Calculated properties

HSE06 on r2SCAN geometries gives an O atom (bonded to 2 In and 1 Zn; 3.64 Å from the defect) at an O vacancy holding one H (charge +1; as H on metal; the missing O was bonded to 2 In and 1 Zn; nearest metals In at 1.9 Å, In at 2.2 Å, Zn at 3.0 Å, Ga at 3.2 Å and In at 3.7 Å) in amorphous indium gallium zinc oxide with an atomic ratio of In:Ga:Zn = 3:1:1 (remark: such values missed their lab check; a learned potential made the glass; includes a lasting rearrangement of the glass) a quadrupole coupling C_Q of ¹⁷O of 4.75 MHz.
HSE06 ΔSCF on r2SCAN geometries predicts that an O atom (neighbours Ga at 1.95 Å (which has 5 O), Ga at 2.11 Å (4 O), In at 2.15 Å (5 O), In at 2.22 Å (5 O); 2.49 Å from the defect) at an O vacancy holding two H (charge 0; as two H on metals; the missing O was bonded to 3 In and 1 Ga; nearest metals Ga at 1.9 Å, In at 2.2 Å, In at 2.3 Å, In at 2.5 Å and In at 3.4 Å) in amorphous In-Ga oxide (In:Ga = 2:1) (remark: not checked against measurements; a learned potential made the glass) has a core-level O 1s binding-energy shift (relative to its element's mean in the defect-free film) of 0.12 eV.
RPBE-D3(0) on r2SCAN+rVV10 geometries predicts that one Ar atom on free-standing monolayer 1H-MoS2 with two neighbouring S vacancies in the upper face (remark: r2SCAN+rVV10 missed its lab check on the few such cases measured) has an adsorption energy (in its physisorption well on the upper side, negative if bound) of -0.128 eV.
ωB97M-V/SMD//B3LYP-D4 gives Ge-Ge bond cleavage by aqueous HF in the GeH(SiH3)2-GeH3 cluster model of SiGe (with 3 extra water molecules treated explicitly, 1 mol L⁻¹ etchant, direct pathway involving no adduct) (remark: this method missed its lab check) a Gibbs energy of the reactant complex relative to the separated reactants (25 °C) of 28.7 kJ/mol, a Gibbs energy of the transition state relative to the separated reactants (Ge-F forms, Ge-Ge breaks and 4 H transfers, 25 °C) of 170.3 kJ/mol and a Gibbs energy of the product complex relative to the separated reactants (25 °C) of 39.0 kJ/mol.
r2SCAN meta-GGA predicts that vacancy-mediated migration of germanium in tantalum disilicide in #180 (substituting for Si, as a complex with a vacant Si site) (remark: not checked against measurements) has a solute-vacancy binding energy (positive if they attract) of 0.18 eV.
scalar-relativistic MP2 gives the isolated neutral B–Sb diatomic system (lowest-lying state found, classical elastic scattering, repulsive part of the interaction, vs. relative kinetic energy) (remark: not checked against measurements) a momentum-transfer cross section (at 100 eV) of 2.65 Å², a momentum-transfer cross section (at 300 eV) of 1.49 Å², a momentum-transfer cross section (at 1000 eV) of 0.695 Å² and a momentum-transfer cross section (at 3000 eV) of 0.294 Å².
transition-state theory on CCSD(T)//PBE0-D3(BJ) with Lindemann falloff predicts that the gas-phase reaction Al(CH3CH(CH2)CH3)2(CH3) → AlH(CH3CH(CH2)CH3)(CH3) + CH3C(CH2)CH3 (remark: the same calculation in ωB97M-V missed its lab check on main-group rates) has a log10 of the rate constant in s⁻¹ (300 °C, in 100 Pa of N2) of 2.5.
r2SCAN ΔSCF gives a Ga atom (neighbours O at 1.80, 1.86 and 1.89 Å; H at 1.63 Å; nearest metal Ga at 2.83 Å; 1.63 Å from the defect) at an O vacancy holding two H (charge 0; as two H on metals; the missing O was bonded to 1 In and 2 Ga; nearest metals Ga at 1.9 Å, Ga at 2.0 Å, In at 2.2 Å, In at 3.2 Å and Ga at 3.2 Å) in amorphous In-Ga oxide (In:Ga = 1:1) (remark: not checked against measurements; a learned potential made the glass) a core-level Ga 2p binding-energy shift (relative to its element's mean in the defect-free film) of -0.06 eV.
r2SCAN+rVV10 gives initially bare NiAl(110), after adsorbing 1.1 Cl per nm² (0.92 nm² cell) (remark: from a provisional projection) a mean ICOHP of the intact back bonds to Ni before the modification (surface Al bonded to 1 Cl of the added atoms) of -1.42 eV and a mean ICOHP of the intact back bonds to Ni after the modification (surface Al bonded to 1 Cl of the added atoms) of -1.26 eV.
r2SCAN meta-GGA predicts that interstitial B in diamond cubic Si in Fd-3m (charge -1, C1 but nearly Cs symmetry, local vibrational mode: the 3rd highest of 3) (remark: less sure, as it changed much in a smaller cell) has a harmonic wavenumber of 529 cm-1, a harmonic wavenumber (¹⁰B in place of ¹¹B at the defect's B) of 535 cm-1 and a harmonic wavenumber (³⁰Si in place of ²⁸Si at a nearby Si) of 525 cm-1.
r2SCAN on r2SCAN+rVV10 geometries gives a Si atom (in F3Si; bonded to 3 F, and to O of the surface) of reacted SiF4 (split into F3Si (on Hf and O) and F (on Hf)) on bare m-HfO2(-111) surface (coverage = 0.76/nm2) (remark: other products may be lower) a Bader charge of Si (ground state) of 3.25 e, a Bader charge of Si (with the core hole, counting its charge) of 3.55 e and an adsorbate's gain of Bader electrons with the core hole (which overstates the charge transfer) of 0.34.
r2SCAN ΔSCF on r2SCAN+rVV10 geometries gives a surface Rh atom (bonded to 9 Rh, and to N of the adsorbate; 0.2 Å above the adsorbate-free surface's top heavy atom) beside reacted N2O (split into N2 (on Rh) and O (on Rh)) on pristine Rh(111) (coverage = 1.01/nm2) (remark: other products may be lower) a core-level Rh 3d5/2 binding energy (from the Fermi level, calibrated to one measured line) of 307.34 eV, a core-level Rh 3d5/2 binding-energy shift (relative to the substrate's own line) of 0.12 eV, an initial-state part of the Rh 3d5/2 shift (relative to the substrate's own line) of -0.09 eV and a final-state (screening) part of the Rh 3d5/2 shift (relative to the substrate's own line) of 0.21 eV.
B2GP-PLYP-D3(BJ)//ωB97X-D3(BJ) predicts that gaseous LaCl (name: lanthanum monochloride) (remark: not checked against measurements; spin-contaminated) has an anion vertical detachment energy of 0.94 eV.
PBEsol (partly with r2SCAN force constants) + T-matrix and Boltzmann transport gives a substitutional tin impurity at the zinc site in indium gallium zinc oxide in #160 (ordered host, 1×10²⁰ defects per cm³ in charge state +2, excluding free-carrier scattering) (remark: the same calculation in r2SCAN missed its lab check on dopants that give free carriers; the defect's scattering is probably a little low; the real, disordered material conducts heat much less well) a mean phonon-defect scattering rate from the force-constant change alone (0.5 THz) of 0.013 ns⁻¹, a mean phonon-defect scattering rate from the force-constant change alone (1 THz) of 0.18 ns⁻¹, a mean phonon-defect scattering rate from the force-constant change alone (1.5 THz) of 1.0 ns⁻¹, a mean phonon-defect scattering rate from the force-constant change alone (2 THz) of 6.9 ns⁻¹, a mean phonon-defect scattering rate from the force-constant change alone (3 THz) of 26 ns⁻¹ and a mean phonon-defect scattering rate from the force-constant change alone (4 THz) of 32 ns⁻¹.
PBEsol + defect scattering theory predicts that a substitutional titanium impurity at the aluminum site in IrAl in #221 (remark: not checked against measurements; spin-orbit coupling would change it) has a residual resistivity in the dilute limit of 12.1 μΩ cm per at.%.
HSE06-D3(BJ)//r2SCAN+rVV10 predicts that H2 adsorbed on a full inhibitor layer of butanethiol (bound by BuSH + OH* → C4H9S* + H2O; 3.0 per nm²) on hydroxylated m-ZrO2(-111), bridging OH coverage 4.5 nm⁻² (slab cell with a surface area of 1.33 nm²) (remark: r2SCAN+rVV10 missed its lab check on layers' densities and losses; the reference surface relaxed to a lower form) has a molecular adsorption energy (negative if bound) of -0.10 eV.